Simulation summary

melt-quenched amorphous InGaZnO₄ (quench rate 270 K/ps), O atom (bonded to 2 Ga and 1 Zn; 3.13 Å from the defect) at an O vacancy (charge +2; the missing O was bonded to 2 In, 1 Ga and 1 Zn; nearest metals In at 2.3 Å, Zn at 2.5 Å, In at 3.0 Å, Ga at 3.3 Å and Ga at 3.4 Å)
functional: r²SCAN
remark: not checked against measurements; a learned potential made the glass; includes a lasting rearrangement of the glass; without the cell's charged background, about 0.2 eV higher per unit of positive charge; with the core hole its sign may differ
O 1s XPS binding energy shift (initial-state approximation) referenced to the mean of all O sites in the defect-free film: 0.07 eV
initial-state ΔBE(O 1s) vs. the same atom without the defect: -0.19 eV

amorphous In-Ga-Zn oxide (In:Ga:Zn = 5:1:6), O atom (bonded to 2 In and 2 Zn; 3.14 Å from the defect) at an O vacancy (charge +2; the missing O was bonded to 2 In and 2 Zn; nearest metals Zn at 2.0 Å, Zn at 2.4 Å, In at 2.4 Å, In at 2.7 Å and Zn at 3.0 Å)
functional: r²SCAN
remark: not checked against measurements; a learned potential made the glass; without the cell's charged background, about 0.2 eV higher per unit of positive charge; with the core hole its sign may differ
O 1s XPS binding energy shift (initial-state approximation) referenced to the mean of all O sites in the defect-free film: 0.46 eV
initial-state ΔBE(O 1s) vs. the same atom without the defect: 0.39 eV

amorphous indium gallium oxide with an atomic In:Ga ratio of 1:5, O atom (bonded to 1 In and 2 Ga; to 1 In and 3 Ga without the defect; 3.63 Å from the defect) at interstitial H (charge -1; as a hydroxyl; nearest metals Ga at 2.5 Å, In at 2.5 Å, Ga at 2.5 Å, Ga at 2.8 Å and In at 2.9 Å)
functional: r²SCAN
remark: not checked against measurements; a learned potential made the glass; metals trap two of the electrons, and in HSE06 such forms are almost never as stable as charge +1; without the cell's charged background, about 0.2 eV higher per unit of positive charge; with the core hole its sign may differ
O 1s XPS binding energy shift (initial-state approximation) referenced to the mean of all O sites in the defect-free film: -0.01 eV
initial-state ΔBE(O 1s) vs. the same atom without the defect: -0.16 eV

amorphous In-Ga-Zn oxide (In:Ga:Zn = 3:1:1), O atom (bonded to 3 In and 1 Zn; 3.65 Å from the defect) at interstitial H (charge +1; as a hydroxyl; nearest metals In at 2.6 Å, In at 2.7 Å, Zn at 2.9 Å, In at 2.9 Å and In at 3.1 Å)
functional: r²SCAN
remark: not checked against measurements; a learned potential made the glass; without the cell's charged background, about 0.2 eV higher per unit of positive charge; with the core hole its sign may differ
O 1s XPS binding energy shift (initial-state approximation) referenced to the mean of all O sites in the defect-free film: -0.65 eV
initial-state ΔBE(O 1s) vs. the same atom without the defect: 0.09 eV

amorphous In-Ga-Zn-O (In:Ga:Zn = 5:1:3), O atom (bonded to 4 In; 2.63 Å from the defect) at interstitial H (charge -1; as H on metal; nearest metals In at 1.8 Å, In at 2.3 Å, In at 2.4 Å, Zn at 2.7 Å and In at 3.4 Å)
functional: r²SCAN
remark: not checked against measurements; a learned potential made the glass; usually not the lowest form at this charge; includes a lasting rearrangement of the glass; without the cell's charged background, about 0.2 eV higher per unit of positive charge; with the core hole its sign may differ
O 1s XPS binding energy shift (initial-state approximation) referenced to the mean of all O sites in the defect-free film: 0.10 eV
initial-state ΔBE(O 1s) vs. the same atom without the defect: -0.14 eV

amorphous gallium zinc oxide with an atomic Ga:Zn ratio of 2:1, O atom (bonded to 2 Ga and 1 Zn; 2.84 Å from the defect) at an O vacancy (charge +2; the missing O was bonded to 3 Ga; nearest metals Ga at 2.2 Å, Ga at 2.2 Å, Ga at 2.8 Å, Ga at 3.3 Å and Zn at 3.4 Å)
functional: r²SCAN
remark: not checked against measurements; a learned potential made the glass; includes a lasting rearrangement of the glass; without the cell's charged background, about 0.2 eV higher per unit of positive charge; with the core hole its sign may differ
O 1s XPS binding energy shift (initial-state approximation) referenced to the mean of all O sites in the defect-free film: 0.86 eV
initial-state ΔBE(O 1s) vs. the same atom without the defect: 0.17 eV

amorphous In-Ga-Zn oxide (In:Ga:Zn = 2:1:1), O atom (bonded to 2 In and 1 Zn; 2.97 Å from the defect) at interstitial H (charge -1; as a hydroxyl; nearest metals Zn at 2.4 Å, Zn at 2.5 Å, In at 2.6 Å, In at 2.8 Å and In at 3.0 Å)
functional: r²SCAN
remark: not checked against measurements; a learned potential made the glass; metals trap two of the electrons, and in HSE06 such forms are almost never as stable as charge +1; without the cell's charged background, about 0.2 eV higher per unit of positive charge; with the core hole its sign may differ
O 1s XPS binding energy shift (initial-state approximation) referenced to the mean of all O sites in the defect-free film: -0.43 eV
initial-state ΔBE(O 1s) vs. the same atom without the defect: -0.16 eV

amorphous In-Ga-Zn oxide (In:Ga:Zn = 1:2:1), O atom (bonded to 1 In and 2 Ga; 3.18 Å from the defect) at interstitial H (charge -1; as a hydroxyl; nearest metals Zn at 2.3 Å, Zn at 2.4 Å, Ga at 2.5 Å, In at 2.7 Å and In at 3.0 Å)
functional: r²SCAN
remark: not checked against measurements; a learned potential made the glass; metals trap two of the electrons, and in HSE06 such forms are almost never as stable as charge +1; without the cell's charged background, about 0.2 eV higher per unit of positive charge; with the core hole its sign may differ
O 1s XPS binding energy shift (initial-state approximation) referenced to the mean of all O sites in the defect-free film: 0.09 eV
initial-state ΔBE(O 1s) vs. the same atom without the defect: -0.04 eV